Q: What does r²SCAN give for the (100) surface of palladium diphosphide (C2/c, monoclinic) (terminated by P over Pd, from the bulk band edges)?
A: The electron affinity is 4.81 eV.

Task: estimate the r²SCAN result for the (001) surface of double perovskite Sr2CaWO6 (P21/c, monoclinic) (terminated by O over 2 Sr, from the bulk band edges).
Answer: electron affinity 1.24 eV

Q: What does HSE give for the (10-2) surface of InNb3O9 (P21, monoclinic) (terminated by 2 O over 2 O and O, from the bulk band edges)?
A: The electron affinity is 4.44 eV.

Q: What does r²SCAN give for the (001) surface of Na2Pd(NO3)4 (P21/c, monoclinic) (terminated by half a layer of O over O, N, O, half a layer of O and Na, from the bulk band edges)?
A: The electron affinity is 5.21 eV.

Q: What does r²SCAN+rVV10 give for the (001) surface of UTe4Br5 (P-1, triclinic) (terminated by Br over Te, from the bulk band edges)?
A: The electron affinity is 4.76 eV.

Q: What does r²SCAN+rVV10 give for the (10-11) surface of KPrS2 (R-3m, rhombohedral) (terminated by half a layer of K over S, from the bulk band edges) (remark: 4f levels left out)?
A: The electron affinity is 2.37 eV.

Task: estimate the HSE result for the (20-1) surface of Ca2CuF8 (C2/m, monoclinic) (terminated by F over F and Ca, from the bulk band edges) (remark: The electron affinity lies outside the usual range, so it may be wrong).
Answer: electron affinity 8.88 eV

Task: estimate the r²SCAN+rVV10 result for the (0001) surface of Ge2O3 (R-3, rhombohedral) (terminated by Ge over 3 O, from the bulk band edges).
Answer: electron affinity 2.50 eV

Task: estimate the HSE result for the (010) surface of β-lithium ammonium sulfate (Pna21, orthorhombic) (terminated by H over H, NO and 2 H, from the bulk band edges).
Answer: electron affinity 0.07 eV

Task: estimate the r²SCAN+rVV10 result for the (110) surface of Ba4TiP4 (P-43n, cubic) (terminated by Ba over P, Ba, BaP, TiP, Ba, P (out of BaP) and BaP, from the bulk band edges).
Answer: electron affinity 1.24 eV

Task: estimate the HSE result for the (110) surface of Ag2GeSeS2 (Cmc21, orthorhombic) (terminated by GeSeS over Ag, from the bulk band edges).
Answer: electron affinity 4.74 eV

Q: What does HSE give for the (111) surface of C4H4BrCsN2O3 (P21/c, monoclinic) (terminated by H over OHBr, from the bulk band edges)?
A: The electron affinity is 2.23 eV.

Q: What does HSE give for the (010) surface of Ca3AlN3 (P21/c, monoclinic) (terminated by 2 Ca over Ca, from the bulk band edges)?
A: The electron affinity is -0.17 eV.

Q: What does r²SCAN+rVV10 give for the (111) surface of ordered Ba0.75Sr0.25S (P4/mmm, tetragonal) (terminated by BaS over SrS, from the bulk band edges)?
A: The electron affinity is 2.13 eV.

Task: estimate the r²SCAN+rVV10 result for the (101) surface of (H3O)CdCl3 (Pnma, orthorhombic) (terminated by Cl over 2 Cl, from the bulk band edges).
Answer: electron affinity 3.74 eV

Q: What does HSE give for the (101) surface of SrSc2Se4 (Pnma, orthorhombic) (terminated by Se over ScSe, Se and Se, from the bulk band edges)?
A: The electron affinity is 4.51 eV.

Task: estimate the HSE result for the (110) surface of Zn4B6O13 (I-43m, cubic) (terminated by half a layer of Zn over 3 O, from the bulk band edges).
Answer: electron affinity 3.18 eV

Q: What does HSE give for the (0001) surface of molybdenum trifluoride (R-3c, rhombohedral) (terminated by half a layer of F over Mo, from the bulk band edges)?
A: The electron affinity is 3.61 eV.

Q: What does r²SCAN give for the (110) surface of Bi3NbO7 (C2221, orthorhombic) (terminated by half a layer of O over Bi, Bi, half a layer of O and O, from the bulk band edges)?
A: The electron affinity is 2.78 eV.

Task: estimate the HSE result for the (10-11) surface of Ag3VSe3S (R3m, rhombohedral) (terminated by half a layer of Ag over 2 Se, from the bulk band edges).
Answer: electron affinity 3.17 eV

Task: estimate the HSE result for the (001) surface of BiInTe (Pnma, orthorhombic) (terminated by Te over Bi, In and Te, from the bulk band edges).
Answer: electron affinity 4.17 eV

Q: What does HSE give for the (001) surface of distrontium cuprate (Immm, orthorhombic) (terminated by O over Sr, from the bulk band edges)?
A: The electron affinity is 0.69 eV.

Q: What does r²SCAN give for the (100) surface of Ba2Ag(PO4)2 (C2/m, monoclinic) (terminated by half a layer of Ag over O, from the bulk band edges)?
A: The electron affinity is 5.16 eV.

Task: estimate the HSE result for the (010) surface of OsSbS (P21/c, monoclinic) (terminated by SbS over Os, from the bulk band edges).
Answer: electron affinity 3.58 eV

Q: What does HSE give for the (201) surface of Ca2GeB2O7 (P-421m, tetragonal) (terminated by O over O, O and B, from the bulk band edges)?
A: The electron affinity is 1.11 eV.

Q: What does r²SCAN+rVV10 give for the (11-20) surface of ordered Cd0.8Zn0.2Te (R3m, rhombohedral) (terminated by Cd4ZnTe5 over Cd4ZnTe5, from the bulk band edges)?
A: The electron affinity is 4.30 eV.

Task: estimate the HSE result for the (110) surface of KAgSe (P4/nmm) (ending in half a plane of Ag over KSe, from the bulk band edges).
Answer: electron affinity 2.92 eV

Task: estimate the HSE result for the (111) surface of Ba2MnTeO6 (Fm-3m) (ending in half a plane of Mn over BaO3, from the bulk band edges).
Answer: electron affinity 1.50 eV

Q: What does HSE give for the (10-10) surface of NaNd3GeS7 (P63) (ending in S over S and Nd, from the bulk band edges) (remark: 4f levels left out)?
A: The electron affinity is 3.53 eV.

Task: estimate the r²SCAN result for the (001) surface of NaGdO2 (I41/amd) (ending in O over NaGd, from the bulk band edges).
Answer: electron affinity 0.15 eV

Q: What does HSE give for the (10-1) surface of layered perovskite calcium pyroniobate (P21, monoclinic) (terminated by O over O and Ca, from the bulk band edges)?
A: The electron affinity is 3.06 eV.

Q: What does HSE give for the (001) surface of Ba7B4S13 (C2/c, monoclinic) (terminated by half a layer of S over S, from the bulk band edges)?
A: The electron affinity is 2.50 eV.